According to GGA-PBEsol, KGaPbS4 (space group I-4) (on the lattice of KGaSnS4) has an average electron effective mass of 0.58 m_e.
At the r²SCAN level, BaLi4Se3 (space group Cmcm) (remark: doubtful) shows an average electron effective mass of 0.63 m_e.
According to HSE06, Ba2HfSe4 (space group P2_1/m) (+2.25% shear, axes [100] and [010]) has a calculated bandgap of 3.0 eV.
According to rev-vdW-DF2, HfPt2Se3Te3 (space group P31m) has a volume per atom of 27 A^3/atom.
According to GGA-PBEsol, K2Al2S3Te (space group C2) has a formation enthalpy of -1.1 eV atom⁻¹.
At the r²SCAN level, W2RuPd2Si4 (space group P3m1) shows an elastic stiffness c33 of 245.3 GPa, an elastic stiffness c44 of 51.35 GPa, a ν_VRH of 0.366, a speed of sound (longitudinal, polycrystalline) of 5.176 km s⁻¹, a transverse elastic wave velocity in the polycrystal of 2.380 km s⁻¹ and a Debye temperature from elastic constants of 314.2 K.
According to GGA-PBEsol, Ag3POSe3 (space group Cm) has a calculated bandgap of 0.0 eV.
According to HSE06, La6Co2Pt (space group P-31m) has a formation enthalpy of -0.2 eV atom⁻¹.
At the TASK level, tantalum(IV) selenide (TaSe2) (space group P-6m2) ((0001) in-plane biaxial strain of +1.5%) shows a calculated bandgap of 0.0 eV. Experiment gives unstrained TaSe2 (2H, P63/mmc) a band gap of 0 eV (a metal, no gap).
At the GGA-PBEsol level, Pd5AuCu8 (space group Amm2) (under 2.5 GPa) (remark: doubtful: it relaxed to a cell whose proportions differ from the given one's by over 8%) shows a N(E) within ~0.4 eV of EF of 0.437 states/eV per atom.
According to GGA-PBEsol, K2PbTa2O7 (space group I4/mmm) (remark: without LO-TO splitting) has a highest phonon wavenumber at q = 0 (without LO–TO splitting) of 796 1/cm.
According to HSE06, Pb4Cd2Se3Te3 (space group Cm) (under 1.5 GPa) has a longest Cd bond length in the first coordination shell of 3.124 Å and a dilatation ΔV/V of -2.843 %.
At the r²SCAN level, TaCoNiTi (space group F-43m) shows a magnetic moment per atom of 0.9 μ_B/atom.
According to r²SCAN, InGa2B3As6 (space group P3m1) has a volume per atom of 19 A^3/atom.
At the PET-OMat-S (machine-learned potential) level, WCu2Co (space group R-3m) (remark: without LO-TO splitting) shows a highest phonon wavenumber at q = 0 (without LO–TO splitting) of 256 1/cm.
According to GGA-PBEsol, ZnHfO3 (space group R3c) (remark: without LO-TO splitting) has a highest phonon wavenumber at q = 0 (without LO–TO splitting) of 757 1/cm.
At the r2SCAN+D3(BJ) level, C6H16ClIN2Zn (space group C2/c) (under 2 GPa) shows a longest Zn bond length in the first coordination shell of 2.202 Å and a dilatation ΔV/V of -11.74 %.
At the r2SCAN+SOC level, Ag4Co (space group Ibam) (remark: doubtful: the run may have ended in a false, metastable or unconverged electronic or spin state) shows a magnetic moment per atom of 0.4 μ_B/atom.
At the GGA-PBEsol level, La2NiCuGe2 (space group P-6m2) (+1% biaxial strain in the (0001) plane) shows a volume per atom of 21 A^3/atom.
According to GGA-PBEsol, Hg6Se5Te (space group P-3m1) (at the lattice parameters of Sn6Se5Te) has a calculated bandgap of 0.0 eV.
At the vdW-DF3-opt1 level, Zr2PtS6 (space group P-31m) (+1% biaxial strain in the (0001) plane) shows a calculated direct band gap of 1.212 eV.
At the OFR2 level, LaRuGe2 (space group P21/m) (remark: doubtful: it includes the strain energy of another functional's geometry) shows a formation enthalpy of -0.7 eV atom⁻¹.
According to HSE06+D3, C10H8Br2F2Sb2Pt (space group P-1) (+2% biaxial strain in the (100) plane) has a volume per atom of 14 A^3/atom.
At the vdW-DF-cx level, Pb2TeSe (space group P4mm) (remark: doubtful: it includes the strain energy of another functional's geometry) shows a formation enthalpy of -0.4 eV atom⁻¹.